{"compound": "CuMoNbTi", "space_group": "F-43m", "system": "(001) in-plane biaxial strain of -0.5%", "method": "optB88-vdW", "average DOS within approximately ±0.2 eV of the Fermi level [states/eV per atom]": 0.984, "Fermi-surface average of vF [10⁵ m/s]": 3.401, "E_strain [meV atom⁻¹]": 0.355, "average in-plane stress (tensile positive) [GPa]": -0.731}
{"compound": "NaGeCl3", "space_group": "R3c", "system": "(0001) in-plane biaxial strain of +2.25%", "method": "DD-r²SCANH", "calculated min. direct gap [eV]": 6.814}
{"compound": "HRhS2", "space_group": "Pmn2_1", "system": "(010) in-plane biaxial strain of -2%", "method": "rVV10", "lowest zone-center optical phonon frequency (negative if imaginary) [cm-1]": 94.99}
{"compound": "PtCa2B", "space_group": "R3m", "method": "GGA-PBEsol", "B0 [GPa]": 46}